Ir2NiPtSi4 [Pm], ε_[001] = +1.5%, uniaxial
functional: SevenNet-0 (machine-learned potential)
strain-induced change in total energy: 0.780 meV per atom
tension-positive uniaxial stress: 1.216 GPa

Li6S2HI [C2], +3% biaxial strain in the (001) plane, other dimensions held
functional: MACE-MPA-0 (machine-learned potential)
strain-induced change in total energy: 6.496 meV per atom
average of the two in-plane principal stresses (tension taken as positive): 1.770 GPa

HfN5Ti3V [Cm], (100) plane strained biaxially by +2%
functional: GFN1-xTB (tight binding)
strain-induced change in total energy: 10.26 meV per atom
average of the two in-plane principal stresses (tension taken as positive): 8.158 GPa

PZT 50/50 [Pmm2], (010) plane strained biaxially by +1%
functional: PET-OMAD-S+D3(BJ) (machine-learned potential)
strain-induced change in total energy: 1.766 meV per atom
average of the two in-plane principal stresses (tension taken as positive): 2.069 GPa

2H-BaMnO3 [P63/mmc], -1% biaxial strain in the (10-10) plane
functional: SevenNet-0 (machine-learned potential)
remark: not the ground state
strain-induced change in total energy: 1.514 meV per atom
average of the two in-plane principal stresses (tension taken as positive): -1.698 GPa

C, sheet, -0.5% biaxial strain in its plane
functional: r²SCAN
strain-induced change in total energy: 1.782 meV per atom
average in-plane stress σ_2D (+ tensile, − compressive): -2.210 N/m

InAl3N4 [Cm], -1% uniaxial strain along [001]
functional: GGA-PBEsol
strain-induced change in total energy: 0.948 meV per atom
tension-positive uniaxial stress: -2.506 GPa

MoW2 [Cmme], (001) plane strained biaxially by +3.6%
functional: EAM (force field)
strain-induced change in total energy: 59.50 meV per atom
average of the two in-plane principal stresses (tension taken as positive): 15.55 GPa

Al3PAs2 [P3m1], +0.5% biaxial strain in the (0001) plane
functional: SevenNet-l3i5 (machine-learned potential)
strain-induced change in total energy: 0.536 meV per atom
average of the two in-plane principal stresses (tension taken as positive): 0.758 GPa

AsGa2N [P3m1], (0001) plane strained biaxially by -2.4%
functional: r²SCAN
strain-induced change in total energy: 13.20 meV per atom
average of the two in-plane principal stresses (tension taken as positive): -5.504 GPa

MnPd2 [Pnma], (001) plane strained biaxially by +2%
functional: MACE-MPA-0 (machine-learned potential)
strain-induced change in total energy: 8.445 meV per atom
average of the two in-plane principal stresses (tension taken as positive): 4.247 GPa

ilmenite-type MnNiO3 [R-3], (11-20) plane strained biaxially by -0.8%
functional: MACE-MPA-0+D3(BJ) (machine-learned potential)
strain-induced change in total energy: 1.345 meV per atom
average of the two in-plane principal stresses (tension taken as positive): -2.759 GPa